α-quartz SiO2 (P3221), Ga on Si's site next to S on O's site, charge +2, spin 1/2, about C1 symmetry by HSE => total spin population on the Ga atoms 0.00 electrons, total spin population on the O atoms 0.28 electrons, total spin population on the S atoms 0.72 electrons, total spin population on the Si atoms 0.00 electrons